Relaxed structures from a DFT study of Pb on Al's site in InAl7N8 (Cm)

They can include metastable forms and reference structures, such as a clean host or a free molecule. Learned potentials proposed many of the starting structures, and made any amorphous part.

A periodic cell (Al27In4N32Pb, charge -3), relaxed in r2SCAN with forces of up to 0.34 eV/Å left:
64
Lattice="-5.0701 6.3149 5.4776 5.0701 6.3149 -5.4776 -5.1002 6.3149 -5.4806" pbc="T T T"
Al -0.03 11.037 -8.215
N -0.74 9.443 -7.496
Al -2.611 9.47 -7.336
Al -2.616 12.599 -7.277
Al -2.802 15.84 -7.309
N -0.812 12.239 -7.063
N -3.166 9.462 -5.462
In -0.083 9.574 -5.533
N 1.991 9.557 -5.516
In -5.099 12.669 -5.473
N -3.028 12.639 -5.416
Al -0.067 12.623 -5.411
Al -5.121 15.838 -5.4
N -3.214 15.777 -5.396
In -5.025 6.435 -5.317
Al -2.438 7.849 -4.556
N -0.537 7.785 -4.608
Al 2.353 7.933 -4.55
N -5.758 10.976 -4.495
Al -2.576 11.054 -4.501
Al -2.552 14.216 -4.51
N -5.765 14.345 -4.474
N -5.772 17.288 -4.463
N -0.725 11.172 -4.382
Al 0.016 4.698 -2.79
N -3.148 4.716 -2.733
N 1.886 4.72 -2.738
Pb -4.824 7.724 -2.663
N -2.318 7.948 -2.699
Al -0.247 7.883 -2.74
N 1.8 7.872 -2.697
N -3.198 11.035 -2.688
Al -5.141 11.098 -2.735
Al -0.031 11.143 -2.679
Al -5.082 14.244 -2.746
N -3.175 14.231 -2.702
N -0.581 3.17 -1.863
N -0.594 6.192 -1.94
N -6.129 9.91 -1.86
Al -7.554 12.602 -1.878
N -5.645 12.707 -1.885
N -0.704 12.663 -1.875
Al -2.496 3.163 -1.819
Al -2.458 6.278 -1.837
Al -2.377 9.527 -1.776
Al -2.584 12.645 -1.791
N -0.453 9.587 -1.741
In -5.055 9.359 -0.188
N -7.938 12.593 -0.06
Al -0.06 3.196 -0.016
N -3.136 6.332 0.001
N -2.911 9.505 0.027
Al -5.11 12.582 -0.036
N -3.191 12.603 0.009
N -0.945 1.833 0.735
Al -2.548 4.742 0.938
Al -2.539 7.918 0.941
Al -7.558 11.027 0.915
N -5.69 11.103 0.965
Al -2.534 11.075 0.954
N -5.763 7.778 1.051
N -3.255 4.833 2.682
N -3.18 7.878 2.748
Al -5.097 7.875 2.776

A periodic cell (Al27In4N32Pb, charge -2, atomic moments summing to 0.5 μB), relaxed in r2SCAN with forces of up to 0.19 eV/Å left:
64
Lattice="-5.0701 6.3149 5.4776 5.0701 6.3149 -5.4776 -5.1002 6.3149 -5.4806" pbc="T T T"
Al -0.041 11.01 -8.198
N -0.738 9.425 -7.485
Al -2.609 9.471 -7.335
Al -2.612 12.592 -7.28
Al -2.768 15.818 -7.308
N -0.803 12.258 -7.082
N -3.16 9.466 -5.467
N 2.036 9.539 -5.507
In -0.042 9.565 -5.537
In -5.094 12.656 -5.465
In -5.054 6.388 -5.417
N -3.02 12.638 -5.419
Al -0.059 12.611 -5.415
Al -5.101 15.828 -5.4
N -3.189 15.789 -5.405
N -0.522 7.788 -4.607
Al -2.405 7.883 -4.576
Al 2.391 7.916 -4.552
N -5.749 10.955 -4.49
Al -2.561 11.053 -4.509
Al -2.545 14.216 -4.518
N -5.761 14.342 -4.472
N -5.751 17.289 -4.46
N -0.702 11.159 -4.392
Al 0.014 4.713 -2.779
N -3.167 4.736 -2.725
N 1.887 4.717 -2.746
Pb -4.905 7.798 -2.654
Al -0.23 7.884 -2.742
N 1.823 7.866 -2.705
N -2.365 7.952 -2.724
N -3.192 11.028 -2.696
Al -5.127 11.081 -2.737
Al -0.006 11.121 -2.694
Al -5.084 14.225 -2.742
N -3.176 14.231 -2.708
N -0.582 3.168 -1.871
N -0.599 6.209 -1.934
N -6.043 9.782 -1.89
Al -7.568 12.625 -1.863
N -5.655 12.675 -1.869
N -0.707 12.651 -1.926
Al -2.496 3.168 -1.828
Al -2.467 6.298 -1.832
Al -2.363 9.529 -1.787
Al -2.585 12.638 -1.813
N -0.449 9.575 -1.743
In -5.059 9.421 -0.103
Al -0.044 3.188 -0.027
N -3.136 6.328 0.004
N -2.922 9.497 0.014
N -7.988 12.626 -0.032
Al -5.083 12.593 -0.03
N -3.168 12.597 0.001
N -0.88 1.778 0.736
Al -2.534 4.742 0.942
Al -2.535 7.911 0.938
Al -7.582 11.051 0.934
N -5.749 7.782 1.027
N -5.712 11.139 0.976
Al -2.52 11.067 0.952
N -3.213 4.815 2.712
N -3.178 7.879 2.746
Al -5.093 7.877 2.758

A periodic cell (Al27In4N32Pb, atomic moments summing to 0.7 μB), relaxed in r2SCAN with forces of up to 0.33 eV/Å left:
64
Lattice="-5.0701 6.3149 5.4776 5.0701 6.3149 -5.4776 -5.1002 6.3149 -5.4806" pbc="T T T"
Al -0.03 10.969 -8.194
N -0.739 9.425 -7.457
Al -2.616 9.46 -7.327
Al -2.579 12.574 -7.271
Al -2.712 15.831 -7.274
N -0.72 12.335 -7.129
N -2.953 6.325 -5.481
Al -0.018 6.31 -5.463
N -3.155 9.466 -5.465
In -0.01 9.512 -5.514
N 2.084 9.498 -5.487
In -5.094 12.636 -5.454
N -3.004 12.626 -5.434
Al -0.036 12.583 -5.39
Al -5.108 15.792 -5.409
N -3.184 15.794 -5.411
Al -2.44 7.898 -4.57
Al 2.469 7.894 -4.563
N -0.574 7.794 -4.498
N -5.743 10.927 -4.464
Al -2.554 11.044 -4.512
Al -2.545 14.208 -4.523
N -5.761 14.324 -4.46
N -5.745 17.272 -4.459
N -0.689 11.134 -4.421
N -3.18 4.732 -2.712
N 1.889 4.725 -2.732
Al -0.001 4.752 -2.736
Pb -5.077 7.909 -2.693
N -2.801 7.923 -2.729
Al -0.018 7.877 -2.721
N 1.928 7.873 -2.702
N -3.187 11.023 -2.7
Al -5.101 11.104 -2.72
Al -0.008 11.079 -2.717
Al -5.088 14.221 -2.73
N -3.176 14.229 -2.714
N -0.723 12.628 -1.979
N -0.581 3.173 -1.858
N -0.643 6.294 -1.938
Al -2.495 3.161 -1.83
Al -2.514 6.291 -1.816
Al -2.405 9.509 -1.806
N -0.498 9.497 -1.781
N -5.945 9.748 -1.824
Al -7.574 12.637 -1.842
Al -2.6 12.632 -1.826
N -5.658 12.672 -1.828
Al -0.01 3.185 -0.029
N -3.142 6.312 0.019
In -5.055 9.498 0.035
N -2.944 9.477 0.002
N -3.16 12.608 0.011
N -0.755 1.704 0.768
Al -2.527 4.728 0.958
N -5.733 7.78 0.998
Al -2.532 7.894 0.95
Al -7.605 11.063 0.957
Al -2.522 11.059 0.955
N -5.738 11.191 1.025
N -3.193 4.787 2.748
Al -5.092 7.876 2.748
N -3.182 7.872 2.752
In -5.032 6.298 5.436

A periodic cell (Al55In8N64Pb, charge +1), relaxed in r2SCAN:
128
Lattice="-10.1702 -6.3149 -0.003 10.1702 -6.3149 0.003 0.0301 -6.3149 10.9582" pbc="T T T"
Al -0.021 -9.47 0.035
N 1.924 -9.479 0.029
In -10.15 -6.316 -0.004
N -8.041 -6.315 0.01
Al -5.098 -6.315 0.033
N -3.15 -6.315 0.028
N 2.106 -6.316 0.005
Al 5.048 -6.316 0.038
N 7.012 -6.315 0.035
Al -0.021 -3.16 0.035
N 1.925 -3.152 0.029
Al 2.571 -11.051 0.949
Al -2.527 -11.02 0.893
Al -7.599 -7.895 0.946
Al 2.527 -7.894 0.948
Al 7.644 -7.925 0.895
Al 2.528 -4.737 0.948
N -0.656 -10.944 1.024
N -0.654 -8.009 1.022
Al -2.532 -7.887 0.953
N -5.726 -7.782 1.011
N 4.4 -7.784 0.999
N -5.726 -4.848 1.011
N 4.4 -4.846 1
Al -2.532 -4.743 0.953
N -0.654 -4.621 1.022
N -0.656 -1.687 1.024
Al 0.066 -10.99 2.735
N -3.26 -10.886 2.657
N 6.911 -8.06 2.659
Al 5.004 -7.914 2.739
Al 5.004 -4.717 2.739
Al 0.066 -1.641 2.735
N 1.948 -11.026 2.759
N -8.222 -7.92 2.755
Al -5.093 -7.869 2.756
N -3.176 -7.851 2.76
Al 0 -7.905 2.761
N 1.917 -7.913 2.771
Al -5.093 -4.762 2.756
N -3.176 -4.779 2.76
Al 0.001 -4.725 2.761
N 1.917 -4.718 2.771
N -0.702 -9.478 3.524
N -5.785 -6.315 3.526
N 4.407 -6.316 3.522
N -0.702 -3.153 3.524
Pb -2.49 -12.631 3.64
N -0.336 -12.63 3.683
Al 2.505 -12.63 3.659
Al -7.573 -9.471 3.664
N -5.665 -9.459 3.676
Al 2.597 -9.474 3.668
N 4.505 -9.486 3.679
Al 7.584 -9.544 3.661
Al -2.587 -9.402 3.658
Al -2.484 -6.315 3.658
N -0.564 -6.315 3.672
Al 2.49 -6.316 3.654
N 1.989 -12.629 5.527
In -10.147 -9.471 5.481
N -8.039 -9.466 5.49
Al -5.092 -9.468 5.521
N -3.133 -9.473 5.504
In 0.023 -9.474 5.484
N 2.131 -9.478 5.493
Al 5.079 -9.475 5.524
N 7.037 -9.471 5.507
In -5.058 -6.315 5.479
N -2.945 -6.315 5.486
Al 0.001 -6.315 5.522
N 1.958 -6.315 5.51
In 5.012 -6.314 5.519
Al 0.077 -12.63 5.582
N -3.047 -12.629 5.69
Al 2.584 -14.216 6.45
Al 7.653 -11.06 6.445
Al -7.62 -11.039 6.446
Al -2.517 -7.884 6.443
Al 2.551 -7.905 6.449
Al -2.521 -14.244 6.495
N -0.644 -14.091 6.496
N -0.645 -11.168 6.496
Al -2.521 -11.015 6.494
Al 2.585 -11.042 6.45
N -5.744 -10.915 6.51
N 4.457 -10.939 6.502
N -5.714 -8.005 6.499
N 4.427 -8.028 6.513
N -0.639 -7.78 6.497
N -0.639 -4.849 6.497
Al 0.011 -14.192 8.246
N 1.923 -14.191 8.246
Al 5.095 -14.225 8.245
N -8.25 -11.069 8.25
Al 0.01 -11.067 8.245
N 1.922 -11.069 8.246
Al 10.178 -11.071 8.244
Al -5.084 -11.026 8.247
Al 5.095 -11.034 8.245
N 7.012 -11.033 8.249
N -3.159 -7.912 8.246
Al 0.008 -7.873 8.242
N -3.169 -14.236 8.269
N -3.169 -11.024 8.268
N 1.92 -7.876 8.253
Al 5.086 -7.918 8.25
N -0.696 -12.63 9.001
N -5.785 -9.467 9.005
N 4.386 -9.477 9.009
N -0.695 -6.315 9.01
Al -2.473 -15.788 9.132
N -0.555 -15.79 9.145
Al 2.499 -15.786 9.137
Al -7.56 -12.63 9.133
N -5.639 -12.63 9.143
Al -2.583 -12.63 9.14
Al 2.606 -12.63 9.136
N 4.528 -12.63 9.148
Al 7.588 -12.63 9.132
Al -2.473 -9.472 9.132
N -0.555 -9.47 9.145
Al 2.5 -9.474 9.137
N -2.936 -15.768 10.947
N -2.937 -9.492 10.947
In 0.027 -12.63 10.956
In -5.048 -9.471 10.95
In 5.123 -9.475 10.954

A periodic cell (Al55In8N64Pb, charge -1), relaxed in r2SCAN:
128
Lattice="-10.1702 -6.3149 -0.003 10.1702 -6.3149 0.003 0.0301 -6.3149 10.9582" pbc="T T T"
In -5.052 -9.491 0.002
Al -0.029 -9.479 0.039
N 1.916 -9.477 0.013
In -10.149 -6.315 0.012
N -8.034 -6.315 0.004
Al -5.082 -6.315 0.023
N -3.139 -6.315 0.016
Al 5.041 -6.315 0.042
N 7.005 -6.315 0.033
Al -0.029 -3.151 0.039
N 1.916 -3.154 0.013
In -5.052 -3.139 0.002
Al -2.545 -11.005 0.922
Al 2.593 -11.038 0.934
Al -7.577 -7.908 0.931
Al 2.506 -7.894 0.942
Al 7.625 -7.94 0.925
Al 2.506 -4.737 0.942
N -0.656 -10.944 1.036
N -0.666 -8.012 1.023
Al -2.55 -7.891 0.96
N -5.706 -7.785 0.99
N 4.363 -7.78 0.983
N 4.363 -4.85 0.982
N -5.707 -4.845 0.989
Al -2.55 -4.739 0.96
N -0.665 -4.618 1.023
N -0.656 -1.686 1.036
N -3.355 -10.756 2.574
N 6.816 -8.188 2.578
Al 0.118 -11 2.746
N 2.001 -10.943 2.705
N -8.169 -8.003 2.702
Al -10.052 -7.946 2.743
Al 5.007 -7.928 2.722
Al 5.007 -4.703 2.722
Al 5.041 -11.085 2.766
Al -5.129 -7.861 2.764
Al -0.016 -7.912 2.765
N 1.898 -7.901 2.769
N -3.194 -7.822 2.766
N -3.194 -4.807 2.765
Al -0.015 -4.718 2.765
N 1.898 -4.729 2.769
N -0.714 -9.488 3.517
N -5.875 -6.315 3.512
N 4.385 -6.315 3.499
N -0.714 -3.143 3.517
Pb -2.363 -12.629 3.56
Al 7.546 -9.532 3.626
Al -2.624 -9.412 3.623
Al 2.485 -6.315 3.648
N 0.177 -12.63 3.713
Al 2.296 -12.63 3.66
Al -7.567 -9.486 3.663
N -5.683 -9.46 3.693
Al 2.603 -9.458 3.666
N 4.488 -9.485 3.695
Al -2.505 -6.315 3.665
N -0.579 -6.315 3.674
In 5.056 -12.63 5.449
N -8.049 -9.467 5.494
Al -5.082 -9.482 5.516
N -3.127 -9.476 5.502
In 0.01 -9.479 5.475
N 2.122 -9.478 5.497
Al 5.088 -9.463 5.519
N 7.043 -9.468 5.505
In 10.18 -9.466 5.479
N -2.977 -6.315 5.492
Al -0.011 -6.315 5.518
N 1.943 -6.315 5.507
In 5.061 -6.315 5.476
Al 0.158 -12.63 5.587
N 2.074 -12.63 5.63
N -3.053 -12.629 5.728
Al 7.637 -11.059 6.436
Al -7.615 -11.043 6.436
Al -2.533 -7.885 6.433
Al 2.555 -7.901 6.439
Al -2.515 -14.216 6.477
Al 2.612 -14.227 6.469
N -0.626 -14.084 6.496
N -0.626 -11.175 6.496
Al -2.515 -11.042 6.477
Al 2.612 -11.033 6.469
N -5.746 -10.93 6.499
N 4.482 -10.923 6.508
N -5.688 -8.021 6.505
N 4.424 -8.014 6.503
N -0.648 -7.779 6.496
N -0.649 -4.85 6.497
Al 0.022 -14.194 8.24
N -8.247 -11.073 8.244
Al 0.022 -11.065 8.239
Al -5.072 -11.029 8.233
Al 5.106 -11.031 8.247
Al -5.065 -7.913 8.244
N -3.151 -7.908 8.247
Al 0.009 -7.872 8.238
N 1.923 -7.873 8.247
Al 5.098 -7.915 8.236
Al 0.009 -4.757 8.238
N -3.16 -14.243 8.266
N 1.933 -14.2 8.26
N 1.933 -11.059 8.26
N -3.159 -11.016 8.266
N 7.019 -11.037 8.251
N -0.69 -12.629 8.992
N -5.774 -9.473 9.007
N 4.396 -9.471 9.01
N -0.687 -6.315 9.015
Al -2.464 -15.786 9.12
N -0.547 -15.79 9.14
Al 2.509 -15.791 9.139
Al -7.552 -12.63 9.13
N -5.631 -12.629 9.134
Al -2.58 -12.63 9.125
Al 2.605 -12.63 9.138
N 4.528 -12.629 9.144
Al 7.593 -12.63 9.143
Al -2.464 -9.474 9.12
N -0.546 -9.469 9.14
Al 2.509 -9.469 9.139
N -2.916 -15.76 10.92
N -2.916 -9.5 10.92
In 0.002 -12.63 10.957
N 2.106 -12.63 10.957

A periodic cell (Al55In8N64Pb, atomic moments summing to 0.8 μB), relaxed in r2SCAN:
128
Lattice="-10.1702 -6.3149 -0.003 10.1702 -6.3149 0.003 0.0301 -6.3149 10.9582" pbc="T T T"
Al -0.023 -9.473 0.037
N 1.923 -9.478 0.021
In -10.153 -6.315 0
N -8.037 -6.315 0.004
Al -5.089 -6.315 0.03
N -3.143 -6.315 0.027
Al 5.048 -6.315 0.038
N 7.011 -6.315 0.03
Al -0.022 -3.157 0.037
N 1.923 -3.153 0.021
Al -2.535 -11.008 0.902
Al 2.581 -11.046 0.939
Al -7.589 -7.9 0.936
Al 2.519 -7.893 0.943
Al 7.636 -7.937 0.905
Al 2.519 -4.738 0.943
N -0.653 -10.942 1.028
N -0.656 -8.009 1.021
Al -2.537 -7.889 0.96
N -5.716 -7.783 1.004
N 4.383 -7.783 0.985
N -5.717 -4.847 1.004
N 4.382 -4.847 0.985
Al -2.537 -4.741 0.96
N -0.656 -4.621 1.021
N -0.653 -1.688 1.028
N -3.316 -10.783 2.595
N 6.855 -8.162 2.598
Al 0.085 -10.999 2.742
N 1.972 -11.004 2.739
N -8.198 -7.942 2.735
Al 5.005 -7.926 2.725
Al 5.005 -4.705 2.725
Al 0.085 -1.632 2.742
Al -5.098 -7.867 2.759
Al -0.004 -7.907 2.762
N 1.911 -7.91 2.766
N -3.179 -7.834 2.766
Al -5.099 -4.764 2.759
N -3.18 -4.796 2.766
Al -0.004 -4.723 2.762
N 1.911 -4.721 2.767
N -0.703 -9.48 3.519
N -5.81 -6.315 3.52
N 4.4 -6.315 3.506
N -0.703 -3.15 3.519
Pb -2.462 -12.63 3.605
Al 7.571 -9.541 3.643
Al -2.598 -9.404 3.641
Al 2.491 -6.315 3.649
N -0.165 -12.63 3.697
Al 2.459 -12.63 3.657
Al -7.572 -9.476 3.662
N -5.676 -9.454 3.681
Al 2.597 -9.469 3.666
N 4.494 -9.49 3.684
Al -2.487 -6.315 3.661
N -0.566 -6.315 3.672
In -10.151 -9.47 5.476
N -8.043 -9.466 5.489
Al -5.088 -9.473 5.516
N -3.131 -9.472 5.503
In 0.019 -9.475 5.479
N 2.128 -9.478 5.492
Al 5.082 -9.47 5.52
N 7.039 -9.472 5.506
In -5.072 -6.314 5.469
N -2.955 -6.314 5.488
Al -0.001 -6.314 5.518
N 1.954 -6.314 5.506
In 5.043 -6.314 5.496
Al 0.098 -12.63 5.578
N 2.018 -12.629 5.553
N -3.05 -12.63 5.739
Al 7.65 -11.06 6.44
Al -7.616 -11.04 6.439
Al -2.519 -7.884 6.437
Al 2.555 -7.903 6.442
Al -2.516 -14.232 6.491
Al 2.593 -14.22 6.452
N -0.633 -14.092 6.5
N -0.633 -11.168 6.5
Al -2.516 -11.027 6.49
Al 2.593 -11.038 6.453
N -5.744 -10.922 6.503
N 4.465 -10.934 6.502
N -5.705 -8.01 6.499
N 4.427 -8.021 6.506
N -0.639 -7.779 6.496
N -0.64 -4.85 6.496
Al 0.017 -14.193 8.245
N 1.929 -14.191 8.248
N -8.246 -11.069 8.246
Al 0.016 -11.066 8.245
N 1.928 -11.068 8.249
Al -5.077 -11.028 8.239
Al 5.099 -11.032 8.244
N 7.015 -11.034 8.247
Al -5.071 -7.911 8.241
N -3.156 -7.91 8.243
Al 0.012 -7.872 8.238
N 1.925 -7.875 8.249
Al 5.093 -7.916 8.242
Al 0.012 -4.757 8.238
N -3.164 -14.242 8.272
N -3.164 -11.018 8.271
N -0.694 -12.629 8.999
N -5.779 -9.47 9.004
N 4.391 -9.474 9.008
N -0.69 -6.315 9.01
Al -2.466 -15.788 9.125
N -0.548 -15.791 9.143
Al 2.505 -15.785 9.134
Al -7.554 -12.63 9.129
N -5.633 -12.629 9.14
Al -2.583 -12.63 9.135
Al 2.609 -12.63 9.136
N 4.531 -12.629 9.145
Al 7.592 -12.63 9.133
Al -2.466 -9.472 9.125
N -0.547 -9.468 9.143
Al 2.505 -9.474 9.135
N -2.925 -15.759 10.93
N -2.926 -9.502 10.929
In -5.034 -15.796 10.954
In 0.021 -12.63 10.957
N 2.126 -12.63 10.958
In -5.034 -9.464 10.954

A periodic cell (Al27In4N32Pb, charge +1), relaxed in HSE06:
64
Lattice="-5.0701 6.3149 5.4776 5.0701 6.3149 -5.4776 -5.1002 6.3149 -5.4806" pbc="T T T"
Al 0.034 10.993 -8.227
N -0.741 9.488 -7.435
Al -2.627 9.409 -7.305
Pb -2.518 12.631 -7.313
N -0.38 12.63 -7.281
Al -2.627 15.852 -7.305
N -3.172 9.478 -5.458
In -0.008 9.48 -5.488
N 2.092 9.497 -5.488
N -3.172 15.783 -5.458
Al -0.04 6.315 -5.447
N 1.916 6.315 -5.442
Al -5.124 9.471 -5.444
Al -5.124 15.789 -5.444
N -3.074 12.63 -5.277
Al 2.539 7.927 -4.587
N -0.682 7.791 -4.495
Al -2.549 7.888 -4.549
N -5.755 7.995 -4.464
N -5.761 10.921 -4.453
Al -2.554 11.016 -4.465
N -0.672 11.163 -4.469
Al -2.554 14.245 -4.465
N -5.761 14.34 -4.453
N -5.755 17.266 -4.464
N 1.817 4.591 -2.816
N 1.817 8.04 -2.817
N -3.145 4.713 -2.731
Al -0.092 4.72 -2.746
N -3.145 7.918 -2.731
Al -0.093 7.912 -2.746
Al -5.037 7.953 -2.75
Al -5.111 11.031 -2.713
N -3.199 11.021 -2.683
Al -0.029 11.078 -2.717
Al -5.111 14.229 -2.713
N -3.199 14.24 -2.684
N -0.685 6.316 -1.961
N -5.811 9.458 -1.958
N -0.734 12.63 -1.955
N -0.595 3.142 -1.809
Al -2.501 3.159 -1.821
Al -2.598 6.315 -1.835
Al -2.501 9.472 -1.821
N -0.595 9.489 -1.809
Al -7.591 12.63 -1.83
N -5.67 12.63 -1.819
Al -2.619 12.63 -1.822
N -3.106 6.315 0.036
In -0.082 6.316 0.033
N -2.977 9.449 -0.011
In -5.078 9.465 -0.011
N -8.064 12.631 -0.005
Al -5.028 6.316 0.096
Al -2.531 11.019 0.891
Al -7.619 11.058 0.929
Al -2.532 4.727 0.966
N -5.743 7.783 1.008
Al -2.532 7.904 0.967
N -5.752 11.155 0.983
N -3.184 4.778 2.764
Al -5.099 7.868 2.76
N -3.184 7.853 2.764
In -5.063 6.315 5.464

A periodic cell (Al27In4N32Pb, net moment 1 μB), relaxed in HSE06 with forces of up to 0.20 eV/Å left:
64
Lattice="-5.0701 6.3149 5.4776 5.0701 6.3149 -5.4776 -5.1002 6.3149 -5.4806" pbc="T T T"
Al 0.062 11 -8.215
N -0.73 9.489 -7.434
Al -2.626 9.413 -7.318
Pb -2.479 12.63 -7.346
N -0.203 12.63 -7.262
Al -2.627 15.848 -7.318
N -3 6.316 -5.481
N -3.164 9.482 -5.461
In 0.008 9.483 -5.484
N 2.106 9.51 -5.499
N -3.164 15.778 -5.461
Al -0.028 6.315 -5.448
N 1.926 6.316 -5.439
Al -5.116 9.471 -5.441
Al -5.116 15.79 -5.441
N -3.076 12.63 -5.236
Al -2.543 7.893 -4.558
Al 2.535 7.942 -4.568
N -0.685 7.789 -4.512
N -5.748 7.998 -4.452
N -5.745 10.923 -4.453
Al -2.549 11.031 -4.464
N -0.658 11.164 -4.461
Al -2.549 14.229 -4.464
N -5.745 14.338 -4.453
N -5.748 17.263 -4.452
N 1.77 4.501 -2.861
N 1.77 8.13 -2.861
Al -0.091 4.711 -2.756
Al -0.091 7.92 -2.756
N -3.113 4.69 -2.748
Al -5.008 7.946 -2.738
N -3.113 7.941 -2.747
Al -5.097 11.03 -2.715
N -3.188 11.018 -2.672
Al -0.012 11.075 -2.711
Al -5.097 14.231 -2.716
N -3.188 14.243 -2.672
N -0.699 6.315 -1.972
N -5.8 9.456 -1.956
N -0.725 12.63 -1.952
N -0.593 3.133 -1.799
Al -2.487 3.155 -1.821
Al -2.637 6.315 -1.833
Al -2.487 9.476 -1.821
N -0.593 9.498 -1.799
Al -7.58 12.63 -1.824
N -5.659 12.631 -1.819
Al -2.611 12.63 -1.82
In -0.061 6.315 0.013
N -2.964 9.435 -0.021
In -5.063 9.463 -0.007
In -0.002 12.631 -0.003
Al -4.998 6.315 0.096
N -3.072 6.316 0.064
Al -2.535 11.004 0.909
Al -7.613 11.053 0.919
Al -2.512 4.729 0.974
N -5.728 7.782 1.017
Al -2.512 7.902 0.974
N -5.755 11.157 0.966
N -3.168 4.793 2.771
N -3.168 7.838 2.771
Al -5.081 7.87 2.766

A periodic cell (Al27In4N32Pb, charge -1), relaxed in HSE06:
64
Lattice="-5.0701 6.3149 5.4776 5.0701 6.3149 -5.4776 -5.1002 6.3149 -5.4806" pbc="T T T"
Al 0.093 11.005 -8.209
N -0.737 9.501 -7.434
Pb -2.402 12.631 -7.391
Al -2.649 9.44 -7.328
Al -2.649 15.821 -7.328
N -3.014 6.315 -5.476
Al -0.027 6.316 -5.453
In 5.053 6.315 -5.469
N -3.169 9.491 -5.47
In 0.006 9.492 -5.482
N 2.108 9.518 -5.5
N -3.169 15.77 -5.47
N 1.925 6.315 -5.44
Al -5.117 9.467 -5.438
Al -5.117 15.794 -5.438
N -3.111 12.63 -5.24
Al -2.541 7.906 -4.574
N -0.692 7.789 -4.536
Al 2.515 7.947 -4.547
Al -2.562 11.05 -4.473
N -0.661 11.173 -4.459
Al -2.562 14.211 -4.473
N -5.756 7.999 -4.439
N -5.733 10.918 -4.449
N -5.733 14.342 -4.449
N -5.756 17.261 -4.439
N 1.7 4.471 -2.884
N 1.699 8.161 -2.885
N -3.084 4.627 -2.786
Al -0.131 4.715 -2.759
Al -0.131 7.916 -2.759
N -3.084 8.004 -2.785
Al -4.977 7.941 -2.731
Al -5.098 11.026 -2.712
N -3.191 11.031 -2.669
Al -0.01 11.073 -2.709
Al -5.098 14.235 -2.712
N -3.191 14.23 -2.669
N -0.776 6.316 -1.988
N -5.807 9.445 -1.957
N -0.722 12.63 -1.948
Al -2.484 3.139 -1.823
N -0.601 3.117 -1.788
N -4.899 6.315 -1.763
Al -2.805 6.315 -1.826
Al -2.484 9.492 -1.823
N -0.601 9.514 -1.788
Al -7.585 12.63 -1.816
N -5.664 12.63 -1.821
Al -2.61 12.63 -1.815
In -0.085 6.316 -0.026
N -2.963 9.428 -0.022
In -5.064 9.454 -0.005
Al -4.941 6.315 0.112
N -3.018 6.316 0.146
Al -7.611 11.04 0.904
Al -2.555 10.999 0.931
N -5.762 11.157 0.942
Al -2.496 4.723 0.997
N -5.731 7.773 1.019
Al -2.496 7.908 0.997
N -3.167 4.792 2.788
N -3.166 7.839 2.788
Al -5.079 7.873 2.769

A periodic cell (Al27In4N32Pb, charge -3), relaxed in HSE06 with forces of up to 0.11 eV/Å left:
64
Lattice="-5.0701 6.3149 5.4776 5.0701 6.3149 -5.4776 -5.1002 6.3149 -5.4806" pbc="T T T"
Al -0.014 11.029 -8.201
N -0.765 9.484 -7.435
Al -2.661 9.44 -7.342
Pb -2.753 12.63 -7.341
Al -2.661 15.819 -7.342
N -3.042 6.315 -5.474
Al -0.039 6.315 -5.451
N 1.915 6.315 -5.46
In 5.026 6.315 -5.475
N -3.173 9.498 -5.471
In 0.019 9.467 -5.488
N 2.113 9.557 -5.514
N -3.173 15.761 -5.471
Al -5.122 9.511 -5.444
Al -5.122 15.748 -5.444
N -3.006 12.63 -4.859
Al -2.573 7.902 -4.56
Al 2.517 7.964 -4.577
N -0.722 7.784 -4.544
N -5.769 8.02 -4.475
N -5.738 10.966 -4.466
N -5.738 14.293 -4.466
N -5.769 17.239 -4.475
Al -2.531 11.011 -4.389
N -0.634 11.123 -4.434
Al -2.531 14.248 -4.389
N 1.653 4.341 -3.004
N 1.653 8.289 -3.004
N -3.192 4.608 -2.81
N -3.192 8.022 -2.81
Al -0.146 4.762 -2.737
Al -5.084 7.915 -2.724
Al -0.145 7.867 -2.737
Al -5.102 11.028 -2.729
Al 0.003 11.05 -2.698
Al -5.102 14.231 -2.729
N -3.21 10.977 -2.595
N -3.21 14.282 -2.595
N -1.03 6.315 -2.071
N -5.836 9.461 -1.958
N -0.727 12.63 -1.965
Al -2.625 12.63 -1.859
N -0.619 3.133 -1.785
Al -2.505 3.191 -1.818
Al -2.914 6.315 -1.842
Al -2.505 9.439 -1.818
N -0.619 9.496 -1.785
Al -7.583 12.63 -1.801
N -5.666 12.63 -1.818
N -4.935 6.315 -1.749
In 0.06 6.315 -0.144
N -2.957 9.388 -0.037
In -5.051 9.477 -0.01
Al -5.024 6.315 0.12
N -3.098 6.315 0.162
Al -7.643 11.042 0.917
Al -2.553 10.981 0.901
N -5.792 11.161 0.934
Al -2.503 4.756 0.991
N -5.705 7.821 1.044
Al -2.503 7.874 0.991
N -3.162 4.81 2.806
N -3.162 7.82 2.806
Al -5.067 7.894 2.779
